Formula	Symmetry	Functional	Remark	Result
zirconium diselenide	P63mc, hexagonal	HSE06 + spin-orbit coupling	-	600 K intrinsic carrier concentration 1.9e+16 per cm³; 900 K intrinsic carrier concentration 7.3e+17 per cm³
α-strontium disilicide	-	r2SCAN + spin-orbit coupling	The undoped crystal's own electrons and holes change the coefficient by 10 μV/K or more up to 10²⁰ per cm³ at 300 K, up to 10²⁰ at 600 K and up to 10²⁰ at 900 K, and the second set's often at heavier doping and lower temperature too. Those values hang on the overlap, and on giving electrons and holes the same relaxation time. r2SCAN can close a real gap. HSE06 gives these bands a gap of 0.05 eV	300 K intrinsic carrier concentration 7e+19 per cm³; 600 K intrinsic carrier concentration 1.7e+20 per cm³; 900 K intrinsic carrier concentration 2.9e+20 per cm³
1T-hafnium disulfide	P-3m1, trigonal	HSE06 + spin-orbit coupling	-	900 K intrinsic carrier concentration 3.1e+15 per cm³
zinc indium sulfide Zn2In2S5	R3m, rhombohedral	r2SCAN + spin-orbit coupling	The undoped crystal's own electrons and holes change the coefficient by 10 μV/K or more up to 10¹⁹ per cm³ at 600 K and up to 10¹⁹ at 900 K, and the second set's often at heavier doping and lower temperature too. Those values, of which some even have their sign reversed, hang on the gap, and on giving electrons and holes the same relaxation time. r2SCAN usually makes a gap too narrow. HSE06 gives these bands a gap of 0.85 eV	300 K intrinsic carrier concentration 8.3e+15 per cm³; 600 K intrinsic carrier concentration 8.1e+17 per cm³; 900 K intrinsic carrier concentration 4.9e+18 per cm³
Ba2NF	R-3m, rhombohedral	r2SCAN + spin-orbit coupling	The undoped crystal's own electrons and holes change the coefficient by 10 μV/K or more up to 10¹⁹ per cm³ at 900 K, and the second set's often at heavier doping and lower temperature too. Those values, of which some even have their sign reversed, hang on the gap, and on giving electrons and holes the same relaxation time. r2SCAN usually makes a gap too narrow. HSE06 gives these bands a gap of 1.89 eV	900 K intrinsic carrier concentration 4.7e+17 per cm³
rhombohedral CsGeBr3	R3m	HSE06 + spin-orbit coupling	-	900 K intrinsic carrier concentration 1.3e+15 per cm³
LaZnSbO	P4/nmm	HSE06 + spin-orbit coupling	-	300 K intrinsic carrier concentration 4.7e+15 per cm³; 600 K intrinsic carrier concentration 5.4e+17 per cm³; 900 K intrinsic carrier concentration 3.7e+18 per cm³
ordered Hg0.5Cd0.5Te	P-4m2, tetragonal	r2SCAN + spin-orbit coupling	The undoped crystal's own electrons and holes change the coefficient by 10 μV/K or more up to 10¹⁸ per cm³ at 300 K, up to 10¹⁹ at 600 K and up to 10¹⁹ at 900 K, and the second set's often at heavier doping and lower temperature too. Those values, of which some even have their sign reversed, hang on the gap, and on giving electrons and holes the same relaxation time. r2SCAN usually makes a gap too narrow. HSE06 gives these bands a gap of 0.45 eV	300 K intrinsic carrier concentration 1.5e+17 per cm³; 600 K intrinsic carrier concentration 1.2e+18 per cm³; 900 K intrinsic carrier concentration 3.6e+18 per cm³
indium monosulfide	P63/mmc, hexagonal	HSE06 + spin-orbit coupling	-	900 K intrinsic carrier concentration 6.8e+14 per cm³
gold cadmium antimonide AuCdSb	F-43m, cubic	r2SCAN + spin-orbit coupling	The undoped crystal's own electrons and holes change the coefficient by 10 μV/K or more up to 10²¹ per cm³ at 300 K, up to 10²¹ at 600 K and up to 10²¹ at 900 K, and the second set's often at heavier doping and lower temperature too. Those values hang on the overlap, and on giving electrons and holes the same relaxation time. r2SCAN can close a real gap. HSE06 gives these bands no gap	300 K intrinsic carrier concentration 2.1e+21 per cm³; 600 K intrinsic carrier concentration 2.1e+21 per cm³; 900 K intrinsic carrier concentration 2.2e+21 per cm³
Cu2AgAsS4	I-42m, tetragonal	r2SCAN + spin-orbit coupling	The undoped crystal's own electrons and holes change the coefficient by 10 μV/K or more up to 10¹⁹ per cm³ at 600 K and up to 10²⁰ at 900 K, and the second set's often at heavier doping and lower temperature too. Those values hang on the gap, and on giving electrons and holes the same relaxation time. r2SCAN usually makes a gap too narrow. HSE06 gives these bands a gap of 1.21 eV	300 K intrinsic carrier concentration 2.2e+15 per cm³; 600 K intrinsic carrier concentration 7.9e+17 per cm³; 900 K intrinsic carrier concentration 1e+19 per cm³
hafnium palladium silicide HfPdSi	Pnma, orthorhombic	r2SCAN + spin-orbit coupling	The undoped crystal's own electrons and holes change the coefficient by 10 μV/K or more up to 10²⁰ per cm³ at 300 K, up to 10²¹ at 600 K and up to 10²¹ at 900 K, and the second set's often at heavier doping and lower temperature too. Those values, of which some even have their sign reversed, hang on the overlap, and on giving electrons and holes the same relaxation time. HSE06 gives these bands no gap	300 K intrinsic carrier concentration 1.1e+20 per cm³; 600 K intrinsic carrier concentration 1.8e+20 per cm³; 900 K intrinsic carrier concentration 3.2e+20 per cm³